DFT results

Formula  System  Theory  Remark  Shortest bond length N-Ti [Å]  Longest bond length N-Ti [Å]  Bond length N-Al (to the adsorbate) [Å]
clean TiN(100)  surface N atom (bonded to 5 Ti, and to Al of the adsorbate; level with the adsorbate-free surface's top heavy atom) beside the adsorbed product of the step AlCl3 → AlCl2* + Cl*, adsorbed at an areal density of 0.86/nm²  r²SCAN+rVV10  the product may have lower forms  2.13  2.26  2.00